Calculated properties

CrAl₂(001) surface in Pnma, outermost layer a half layer of Cr, subsurface Al
functional: r2SCAN meta-GGA
γ_avg: 1.69 J m-2
directionally averaged mean tensile surface stress f: 0.8 N/m

Zr₂V₂C₃ in C2/m
functional: r2SCAN meta-GGA
enthalpy of formation: -0.81 eV/atom

rutile SnO2 in P42/mnm, Ta on Sn's site
functional: r²SCAN with HSE06 band edges
remark: further charges may be stable
transition level ε(0/1+) measured down from the CBM: 0.02 eV

diamond-cubic germanium in Fd3̄m, Sb_Ge–Sb_Ge
functional: HSE06 hybrid DFT
M_tot (q = +2): 0 Bohr magnetons
M_tot (q = 0): 0 Bohr magnetons

beta-gallium(III) oxide in C2/m, Zn_Ga–Mg_Ga
functional: HSE06 hybrid DFT
remark: the host may rearrange around Mg_Ga–Zn_Ga(+1)
pair binding energy for (Mg_Ga–Zn_Ga) (q = +1) formed from Mg_Ga (q = 0) + Zn_Ga (q = +1) (positive means attraction): 0.40 eV

alpha-quartz SiO2 in P3221, B on Si's site next to a vacancy of O
functional: PBE0
pair binding energy for (B_Si–V_O) (q = +1) formed from B_Si (q = -1) + V_O (q = +2) (positive means attraction): 4.80 eV
pair binding energy for (B_Si–V_O) (q = 0) formed from B_Si (q = 0) + V_O (q = 0) (positive means attraction): 3.18 eV
pair binding energy for (B_Si–V_O) (q = -1) formed from B_Si (q = -1) + V_O (q = 0) (positive means attraction): -0.16 eV

CaAg2SiSe4 in I222, Si on Se's site, in the growth that favours it most
functional: r²SCAN+rVV10 with HSE06 band edges
remark: further charges may be stable
charge-state -1 formation energy (EF at the VB maximum): 2.73 eV
charge-state -2 formation energy (EF at the VB maximum): 2.94 eV

lanthanum dicyanamide (LaC₆N₉) in Cmcm, (001) surface, outermost layer N, subsurface 2 C
functional: r2SCAN meta-GGA
surface relaxation Δz of the outer N atoms (relative to the slab center, outward positive): -0.37 Å